Compound & Space group & Functional & ion-clamped dielectric constant (r²SCAN) \\
\hline
Zn$_{2}$BeO$_{3}$ & Cmc2$_{1}$ & r²SCAN & 3.71 \\
Bi$_{2}$In$_{4}$Se$_{9}$ & P2$_{1}$/m & r²SCAN & 9.86 \\
β-silver gallium oxide & - & r²SCAN & 4.75 \\
CaB$_{2}$O$_{4}$ (calcium metaborate) & Pbcn & r²SCAN & 2.73 \\
Sn$_{2}$O$_{3}$ (tin sesquioxide) & R-3 & r²SCAN & 4.37 \\
SrCaSn & Pnma & r²SCAN & 13.09 \\
Bi$_{3}$TaO$_{7}$ & C222$_{1}$ & r²SCAN & 6.01 \\
CuAu-ordered Ga$_{0.5}$Al$_{0.5}$As & P-4m2 & r²SCAN & 9.72 \\
SrLaAgS$_{3}$ & Pnma & r²SCAN & 6.27 \\
RbMgBO$_{3}$ & P2$_{1}$3 & r²SCAN & 2.47 \\
γ-yttrium disilicate & - & r²SCAN & 3.09 \\
TlYW$_{2}$O$_{8}$ & C2/c & r²SCAN & 4.70 \\
perovskite lanthanum rhodate & - & r²SCAN & 9.73 \\
CuMg$_{2}$InSe$_{4}$ & I-42m & r²SCAN & 6.38 \\
LiInW$_{2}$O$_{8}$ (lithium indium tungstate) & C2/c & r²SCAN & 4.36 \\
MgPbP$_{2}$ & I-42d & r²SCAN & 10.97 \\